DFT results

cubic Ti4N in #221, lattice parameters set to Zr4N values by r2SCAN+SOC => net moment 0.21 μB per atom
trigonal Na2CdSTe in #156, applied [1-100]–[0001] shear of +1.12% by SOGGA => lowest optical phonon at the zone centre (negative if imaginary) 79.96 cm⁻¹